DFT results

| Compound | Space group | Case | Method | Surface energy per unit area [J/m²] |
|---|---|---|---|---|
| Te | Pm-3m | (111) surface, 7.3 Å film | GGA-PBEsol | 0.65 |